DFT results

ordered Rb$_{2.5}$Na$_{0.5}$As [P6$_3$/mmc, hexagonal] | r2SCAN+rVV10 | nearest neighbours (Na–As) 2.74 Å | nearest neighbours (Rb–As) 3.51 Å | nearest neighbours (Rb–Na) 3.51 Å
Sc$_2$PdSi [P2$_1$/m, monoclinic] | r²SCAN | nearest neighbours (Pd–Si) 2.61 Å | nearest neighbours (Sc–Pd) 2.77 Å | nearest neighbours (Sc–Si) 2.79 Å
Yb$_2$OsB$_6$ [Pbam, orthorhombic] | r²SCAN | nearest neighbours (B–B) 1.73 Å | nearest neighbours (Os–B) 2.32 Å | nearest neighbours (Yb–B) 2.55 Å
CsCl-type TiIr | r²SCAN | nearest neighbours (Ti–Ir) 2.69 Å
Cd4SeF6 [R-3m] | r²SCAN | nearest neighbours (Cd–F) 2.27 Å | nearest neighbours (Cd–Se) 2.78 Å
Sr$_2$Au$_3$Sn$_4$Ge [P$\bar{4}$m2, tetragonal] | r²SCAN | nearest neighbours (Au–Sn) 2.67 Å | nearest neighbours (Sn–Ge) 2.78 Å | nearest neighbours (Sr–Sn) 3.59 Å
AgBi2TaO6 [P21/c] | r²SCAN | nearest neighbours (Ta–O) 1.95 Å | nearest neighbours (Bi–O) 2.08 Å | nearest neighbours (Ag–O) 2.21 Å
monoclinic Bi₃HfNbO₉ [#4] | r²SCAN | nearest neighbours (Nb–O) 1.82 Å | nearest neighbours (Hf–O) 1.97 Å | nearest neighbours (Bi–O) 2.15 Å
Y$_2$Ni$_4$IrGe$_3$ [P$\bar{4}$m2, tetragonal] | r²SCAN | nearest neighbours (Ni–Ge) 2.32 Å | nearest neighbours (Ni–Ir) 2.43 Å | nearest neighbours (Y–Ni) 3.01 Å
Ba$_5$Ca$_7$ [Pmm2, orthorhombic] | r²SCAN | nearest neighbours (Ca–Ca) 3.94 Å | nearest neighbours (Ba–Ba) 4.09 Å | nearest neighbours (Ba–Ca) 4.10 Å
LuSeBr [Pmmn, orthorhombic] | r2SCAN+rVV10 | nearest neighbours (Lu–Br) 2.75 Å | nearest neighbours (Lu–Se) 2.77 Å
Sr$_3$In$_2$N$_4$ [C2/c, monoclinic] | r²SCAN | nearest neighbours (In–N) 2.17 Å | nearest neighbours (Sr–N) 2.57 Å
LaSc$_2$Ni$_9$ [R$\bar{3}$m, rhombohedral] | r²SCAN | nearest neighbours (Ni–Ni) 2.39 Å | nearest neighbours (Sc–Ni) 2.79 Å | nearest neighbours (La–Ni) 2.82 Å
Mg$_6$PdAg$_3$ [P2$_1$/m, monoclinic] | r²SCAN | nearest neighbours (Mg–Pd) 2.70 Å | nearest neighbours (Mg–Ag) 2.76 Å | nearest neighbours (Mg–Mg) 2.91 Å
Li2Rh2US6 [C2/m] | r²SCAN | nearest neighbours (Rh–S) 2.39 Å | nearest neighbours (Li–S) 2.52 Å | nearest neighbours (U–S) 2.65 Å
ordered Sr$_3$As$_{0.5}$P$_{1.5}$ [P2$_1$/c, monoclinic] | r2SCAN+rVV10 | nearest neighbours (Sr–P) 2.95 Å | nearest neighbours (Sr–As) 2.98 Å